Computed values

SnSiO4 (Cmmm), (010) surface, 16.3 Å film by r2SCAN -> surface energy 1.45 J/m2